formula; system; functional; remark; result
TiN(111), with a full layer of O in the places of the next N, after adsorbing 9.7 F per nm²; reaction 1/2 F2(g) → F(surface), 0.93 nm² cell; r2SCAN+rVV10; "not checked against measurements; a rebuilt layer, which a real surface needn't reach"; "integral reaction energy at this coverage, averaged from zero coverage -3.77 eV; average reaction energy from 6.5 per nm² to this coverage -3.70 eV"
Si(110), with one H on each top Si atom, after replacing 2.4 H per nm² by F; reaction H(surface) + 1/2 F2(g) → F(surface) + 1/2 H2(g), 1.25 nm² cell; HSE06//r2SCAN+rVV10; r2SCAN+rVV10 missed its lab check on metals; integral reaction energy at this coverage, averaged from zero coverage -3.72 eV
hydroxylated anatase TiO2(001) (4.7 nm⁻² terminal OH) with 3.1 nm⁻² adsorbed HF; reaction HF(g) → HF(surface, split or whole), 1.28 nm² cell; rev-vdW-DF2//r2SCAN+rVV10; not checked against measurements; "integral reaction energy at this coverage, averaged from zero coverage -1.14 eV; average reaction energy from 1.6 per nm² to this coverage -1.21 eV"
initially bare Pd(110), after adsorbing 9.3 Cl per nm²; reaction Cl(g) → Cl(surface), 0.86 nm² cell; RPBE//r2SCAN+rVV10; "r2SCAN+rVV10 missed its lab check; a rebuilt layer, which a real surface needn't reach; its electronic state is in doubt; r2SCAN+rVV10's magnetism here may be an artefact"; integral reaction energy at this coverage, averaged from zero coverage -2.30 eV